hybrid DFT (HSE06) gives BeZnCdS2Se (space group P21) a polycrystalline longitudinal elastic wave velocity vl of 5.064 km s⁻¹, a polycrystalline shear wave velocity of 2.705 km s⁻¹ and a ΘD (elastic) of 329.8 K.
PET-OMat-S (machine-learned potential) predicts that RbPbSbCl6 (space group P312) has a C44 of 4.59 GPa, a Voigt-Reuss-Hill Poisson ratio ν_VRH of 0.335, a polycrystalline longitudinal elastic wave velocity vl of 2.319 km s⁻¹, a polycrystalline shear wave velocity of 1.155 km s⁻¹ and a ΘD (elastic) of 115.6 K.
DFT (r2SCAN) predicts that CdBe7S5Se3 (space group P3m1) (+0.5% biaxial strain in the (0001) plane) has an E(ε) − E(0) of 0.481 meV atom⁻¹ and a mean biaxial stress (tension positive) of 0.913 GPa.
DFT (LDA) predicts that CaTi2Cu3 (space group P4/mmm) (lattice fixed to that of CaTi2Ir3) has a magnetic moment of 0.1 μ_B/atom.
SOGGA gives LiHfPdGa (space group F-43m) (lattice fixed to that of LiTiPdGa) a calculated band gap Eg of 1.1 eV.
PET-OMAD-S (machine-learned potential) gives Zn5SeTe4 (space group I-4) an enthalpy of formation of -0.4 eV per atom.
DFT (r2SCAN) gives Fe5Rh (space group C2/m) a DOS within ~0.2 eV of EF of 0.479 states/eV per atom, a spin polarization near EF of -48.24 % and a largest on-site spin moment of 2.965 μ_B.
DFT (r2SCAN) predicts that ScGa2AlN4 (space group P-4m2) has a calculated direct gap Eg,dir of 2.966 eV.